Simulation summary

Task: estimate the PBEsol on HSE06 geometries result for Al on Si's site next to Au on Si's site in diamond cubic Si (Fd-3m) (charge -1, spin 1/2, about Cs symmetry, nucleus: Si with 4 Si at 2.35 to 2.37 Å, 2.36 Å from the atom with the most spin, mean of 2 alike).
Answer: net unpaired spin inside the atomic Voronoi polyhedron 0.035 electrons

Task: estimate the HSE06 hybrid DFT result for a complex of C on the Si site and a Si vacancy (C_Si–V_Si) in 4H-SiC (4H polytype, charge -2, spin 1, on the hexagonal site of Si and the quasi-cubic site of Si, about C1 symmetry, nucleus: Si with 4 C at 1.87 to 1.91 Å, 1.89 Å from the atom with the most spin, mean of 2 alike).
Answer: net unpaired spin inside the atomic Voronoi polyhedron 0.007 electrons, s-orbital spin population in the atom's PAW sphere -0.004 electrons, p-orbital spin population in the atom's PAW sphere -0.009 electrons and atomic d spin population ρd (PAW sphere) 0.010 electrons

Q: What does HSE06 hybrid DFT give for Mo at an interstitial site (Mo_i) in baddeleyite-type HfO2 (charge -1, spin 1/2, about C1 symmetry, nucleus: Mo with 5 O at 2.12 to 2.36 Å and 3 Hf at 2.53 to 2.82 Å, part of the defect and with the most spin)?
A: The net unpaired spin inside the atomic Voronoi polyhedron is 0.908 electrons, the s-orbital spin population in the atom's PAW sphere is 0.005 electrons, the p-orbital spin population in the atom's PAW sphere is -0.002 electrons and the atomic d spin population ρd (PAW sphere) is 0.762 electrons.